Computed values

## Ru2Al3 (I4/mmm), Bi migration by the vacancy mechanism, starting from Bi on Ru's site and a vacancy of Ru, whose lowest pair has Bi moved to Al's site, rich limits set by the pure elements or spontaneous vacancies, ignoring other compounds
RPBE on r2SCAN geometries results
remark: the same calculation in r2SCAN missed its lab check; an upper bound; diffusion in real samples may be far faster
activation energy of diffusion with equilibrium vacancies, Ru-rich: 4.91 eV
activation energy of diffusion with equilibrium vacancies, Al-rich: 3.23 eV

## ZrC (Fm-3m), tungsten diffusing by the vacancy mechanism, on Zr's site, paired with a vacancy of Zr, rich limits set by the pure elements or spontaneous vacancies, ignoring other compounds
optB86b-vdW on r2SCAN geometries results
remark: the same calculation in r2SCAN missed its lab check; a lower path may be missing; diffusion in real samples may be far faster
activation energy of diffusion with equilibrium vacancies, Zr-rich: 12.93 eV
activation energy of diffusion with equilibrium vacancies, C-rich: 11.74 eV